Task: estimate the DFT-r2SCAN result for RaWS4 in I41/acd.
Answer: shear modulus 4 GPa and Young's modulus 11 GPa

Q: What does DFT-r2SCAN give for tetragonal Ce4O5 in I4/m, no. 87?
A: The shear modulus is 46 GPa and the Young's modulus is 120 GPa.

Task: estimate the r²SCAN+rVV10 result for triclinic Tl2HgCdInTa3O14 in P-1, no. 2.
Answer: shear modulus 74 GPa and Young's modulus 194 GPa

Task: estimate the r²SCAN+U result for orthorhombic Mg7Co2O9 in Cmmm, no. 65.
Answer: shear modulus 122 GPa and Young's modulus 296 GPa

Task: estimate the DFT-r2SCAN result for orthorhombic CuSi2N3 in Cmc2_1, no. 36.
Answer: shear modulus 103 GPa and Young's modulus 247 GPa

Q: What does r²SCAN+rVV10 give for triclinic Cs6NaPb5Br18 in P-1, no. 2?
A: The shear modulus is 7 GPa and the Young's modulus is 18 GPa.

Q: What does DFT-r2SCAN give for triclinic Gd16Si7O36(AsO4) in P1, no. 1?
A: The shear modulus is 57 GPa and the Young's modulus is 150 GPa.

Q: What does DFT-r2SCAN give for trigonal NiPt2P6 in P-3, no. 147?
A: The shear modulus is 126 GPa and the Young's modulus is 306 GPa.

Task: estimate the r²SCAN+D4 result for trigonal WS2 in P31m, no. 157.
Answer: shear modulus 34 GPa and Young's modulus 83 GPa
Experiment gives WS2 (P63/mmc) a Young's modulus of 302.4 GPa (monolayer).

Task: estimate the DFT-r2SCAN result for monoclinic ScZr3C2 in P2/m, no. 10.
Answer: shear modulus 72 GPa and Young's modulus 180 GPa

Task: estimate the DFT-r2SCAN result for Y3O2 in P-3m1.
Answer: shear modulus 33 GPa and Young's modulus 87 GPa

Task: estimate the r²SCAN+rVV10 result for orthorhombic K2Sn2O3 in Pmmn, no. 59.
Answer: shear modulus 22 GPa and Young's modulus 54 GPa